CuSbP2Se6 monolayer, CuInP2S6 structure type, fixed-lattice uniform reversal
functional: HSE06 on r2SCAN+rVV10 geometries
remark: not checked against measurements; not at this method's own saddle
Eb for polarization reversal: 64.60 meV per 10-atom cell

CuGaP2S6 monolayer, CuInP2S6 structure type, fixed-lattice uniform reversal
functional: LDA
remark: not checked against measurements
Eb for polarization reversal: 165.51 meV per 10-atom cell